DFT results

Calculations on an N atom (in a molecule with no bond to the surface; bonded to 2 H and C; accepting an H bond from O) of intact adsorbed aniline on amorphous SiO2 with 4.1 OH per nm² (coverage 0.69 per nm²) with r2SCAN ΔSCF on r2SCAN+rVV10 geometries (remark: its lab check passed, but had no case like this; one small patch, and a learned potential made the glass; the surface is metastable, as it has a lower form) yield a core-level N 1s binding energy (from the vacuum level of the adsorbate-free surface, calibrated to one measured line) of 405.30 eV.
Calculations on an N atom (bonded to 2 C and Sn, and to Ru of the surface; one of 2 alike) of intact adsorbed Sn(NMe2)4 on bare Ru(0001) (coverage 0.99 per nm²) with PBEsol ΔSCF on r2SCAN+rVV10 geometries (remark: its lab check passed, but had no case like this; partly dissociated, with a bond stretched by over 18%; at best metastable, as a reacted form is lower) yield a core-level N 1s binding energy (from the Fermi level, calibrated to one measured line) of 397.81 eV.
With r2SCAN ΔSCF on r2SCAN+rVV10 geometries, we obtain for a surface N atom (bonded to 2 H and Si, and to Zr of the adsorbate; donating 2 H bonds to N; 0.8 Å below the adsorbate-free surface's top heavy atom) beside intact adsorbed Zr(NMe2)4 on amorphous Si3N4 with areal densities of 4.3 × 10¹⁴ NH2/cm² and 4.3 × 10¹⁴ NH/cm² (adsorbed at an areal density of 0.86/nm²) (remark: its lab check passed, but had no case like this; one small patch, and a learned potential made the glass; the surface is metastable, as it has a lower form; partly dissociated, with a bond stretched by over 18%; a bond of the surface opens) a core-level N 1s binding energy (from the vacuum level of the adsorbate-free surface, calibrated to one measured line) of 402.35 eV, a core-level N 1s binding-energy shift (relative to the substrate's own line) of 1.33 eV, an initial-state part of the N 1s shift (relative to the substrate's own line) of 0.96 eV and a final-state (screening) part of the N 1s shift (relative to the substrate's own line) of 0.37 eV.
With HSE06 ΔSCF on r2SCAN+rVV10 geometries, we obtain for an N atom (in C9H24HfN3O3; bonded to 2 C and Hf, and to Hf of the surface; one of 2 alike) of the adsorbed product of the step O-Hf(NEtMe)3* + O3 → O-Hf(NEtMe)2(NMeCHMe-OOOH)* (earlier: Hf(NEtMe)4 binds at O-H and loses NEtMe as HNEtMe) on hydroxylated monoclinic HfO2(-111), with 2.3 terminal OH and 2.3 bridging OH per nm² (coverage 0.76 per nm²) (remark: its lab check passed, but had no case like this; the product may have lower forms) a core-level N 1s binding energy (from the vacuum level of the adsorbate-free surface, calibrated to one measured line) of 403.30 eV.
Calculations on an N atom (bonded to 2 C and Ga; one of 3 alike) of gaseous tris(diethylamido)gallium (Ga(NEt2)3) (molecule in vacuo) with HSE06 ΔSCF on r2SCAN+rVV10 geometries (remark: its lab check passed, but lacked some of these elements) yield a core-level N 1s binding energy (from the vacuum level, calibrated to one measured line) of 403.14 eV and a core-level N 1s binding-energy shift (relative to N bonded to 3 H in gaseous NH3) of -2.38 eV.
With r2SCAN ΔSCF on r2SCAN+rVV10 geometries, we obtain for an N atom (bonded to 3 C; one of 2 alike) of intact adsorbed 1,3-dimethylimidazol-2-ylidene on Si(100)-(2×1), with one Cl on each dimer atom (coverage 0.85 per nm²) (remark: a bond of the surface opens; less sure, as electrons probably drifted into a level that the hole pulls down) a core-level N 1s binding energy (from the vacuum level of the adsorbate-free surface, calibrated to one measured line) of 406.81 eV.
Calculations on a surface N atom (bonded to 2 H and Al, and to B of the adsorbate; donating 2 H bonds to N; 0.1 Å above the adsorbate-free surface's top heavy atom) beside intact adsorbed BF3 on AlN(0001) with its top Al layer fully capped by NH2 and NH3 in a 3:1 ratio (adsorbed at an areal density of 1.00/nm²) with PBEsol ΔSCF on r2SCAN+rVV10 geometries (remark: its lab check passed, but had no case like this; the slab has an unscreened polarization field; the slab's own field lowers the top's lines by roughly 0.55 eV against the substrate's) yield a core-level N 1s binding energy (from the vacuum level of the adsorbate-free surface, calibrated to one measured line) of 402.52 eV and a core-level N 1s binding-energy shift (relative to the substrate's own line) of 1.67 eV.